Calculated properties

Calculations on BiGaCsH (space group P3m1) with PBEsol yield a volume of 29.0 Å³ per atom.
Calculations on NbTaSr3O8 (space group R3m) with GW (G₀W₀@HSE06) yield a median energy of the optical transitions of 10.77 eV.